At the r2SCAN level, an In atom (bonded to 5 O; 2.91 Å from the defect) at an O vacancy (charge 0; the missing O was bonded to 3 In and 1 Zn; nearest metals In at 1.3 Å, In at 2.1 Å, Zn at 2.2 Å, In at 2.9 Å and Ga at 3.0 Å) in glassy InGaZnO₄ (remark: such values missed their lab check, which had only other elements; a learned potential made the glass) shows a ¹¹⁵In quadrupolar coupling constant C_Q of -310 MHz and a quadrupolar asymmetry of 0.15.